When half-Heusler MgPtSb is calculated with DFT (PBE), the total magnetic moment per atom is 0.00 Bohr magnetons per atom.

We ran DFT (PBE) on Ba2(CN2)Cl2 (Cmce) and found that its total magnetic moment per atom is 0.00 Bohr magnetons per atom.

We ran DFT (r2SCAN) on Mg2CrN3 (Cmc21) and found that its total magnetic moment per atom is 0.17 Bohr magnetons per atom.

We ran HSE06+D3 on Na2Mg(SO3)2·2H2O (P-1) and found that its total magnetic moment per atom is 0.00 Bohr magnetons per atom.

When TeO3 (Cmcm) is calculated with r²SCAN+rVV10, the total magnetic moment per atom is 0.00 Bohr magnetons per atom.

When CrRh (P63/mmc) is calculated with DFT (r2SCAN), the total magnetic moment per atom is 0.00 Bohr magnetons per atom.

We ran DFT (r2SCAN) on GdNi2Be3 (P6/mmm) and found that its total magnetic moment per atom is 1.28 Bohr magnetons per atom.

We ran DFT (r2SCAN) on Ba2TiVO6 (P4/mmm) and found that its total magnetic moment per atom is 0.00 Bohr magnetons per atom.

When AcIr2Ge2 (I4/mmm) is calculated with DFT (r2SCAN), the total magnetic moment per atom is 0.00 Bohr magnetons per atom.

When La2CrVO6 (P21/c) is calculated with hybrid DFT (HSE06), the total magnetic moment per atom is 0.00 Bohr magnetons per atom.

We ran r²SCAN+rVV10 on FeTa2Se6 (P-31m) and found that its total magnetic moment per atom is 0.00 Bohr magnetons per atom.

When NiTa5S4 (Aem2) is calculated with DFT (r2SCAN), the total magnetic moment per atom is 0.00 Bohr magnetons per atom.

When LaAuSe2 (P2/c) is calculated with DFT (PBEsol), the total magnetic moment per atom is 0.00 Bohr magnetons per atom.

When Li2MgNiH4 (I-4) is calculated with DFT (r2SCAN), the total magnetic moment per atom is 0.00 Bohr magnetons per atom.

We ran r²SCAN+rVV10 on CdAs (P21/c) and found that its total magnetic moment per atom is 0.00 Bohr magnetons per atom.

We ran DFT (r2SCAN) on Tl2TeBr6 (P4/mnc) and found that its total magnetic moment per atom is 0.00 Bohr magnetons per atom.

When NaLa3V4O12 (P1) is calculated with r²SCAN+U, the total magnetic moment per atom is 0.00 Bohr magnetons per atom.

When YPd2Si (Pnma) is calculated with DFT (PBE), the total magnetic moment per atom is 0.00 Bohr magnetons per atom.

We ran r²SCAN+rVV10 on Sr4Fe2Te4I5 (I4/m) and found that its total magnetic moment per atom is 0.00 Bohr magnetons per atom.

We ran r²SCAN+rVV10 on KNi6Sn6 (R-3m) and found that its total magnetic moment per atom is 0.00 Bohr magnetons per atom.

We ran r²SCAN+D4 on PtZrSe2S2 (R-3m) and found that its total magnetic moment per atom is 0.00 Bohr magnetons per atom.

When ordered Rb0.5Na0.5MnO2 (Pmmn) is calculated with r²SCAN+rVV10, the total magnetic moment per atom is 0.00 Bohr magnetons per atom.

We ran DFT (PBE) on Ta6Si2B (Amm2) and found that its total magnetic moment per atom is 0.00 Bohr magnetons per atom.

We ran DFT (PBE) on SmCuTeSe (P21/c) (remark: 4f moments left out) and found that its total magnetic moment per atom is 0.00 Bohr magnetons per atom.

We ran r²SCAN+rVV10 on Cs2SrV4O12 (P4/mmm) and found that its total magnetic moment per atom is 0.00 Bohr magnetons per atom.

We ran r²SCAN+rVV10 on Ag2PtBr6 (R-3) and found that its total magnetic moment per atom is 0.00 Bohr magnetons per atom.

We ran HSE06+D3 on CdZnCl4 (P2/c) and found that its total magnetic moment per atom is 0.00 Bohr magnetons per atom.

We ran DFT (r2SCAN) on sodium hexafluoroniobate (Fm-3m) and found that its total magnetic moment per atom is 0.00 Bohr magnetons per atom.

We ran r²SCAN+rVV10 on Tl2HgBr4 (Pbam) and found that its total magnetic moment per atom is 0.00 Bohr magnetons per atom.

We ran DFT (PBE) on KRhPb3 (Pm-3m) and found that its total magnetic moment per atom is 0.00 Bohr magnetons per atom.

When CoCu4 (R-3m) is calculated with DFT (r2SCAN), the total magnetic moment per atom is 0.36 Bohr magnetons per atom.

We ran DFT (r2SCAN) on Fe3Co2Ga (P4mm) and found that its total magnetic moment per atom is 1.84 Bohr magnetons per atom.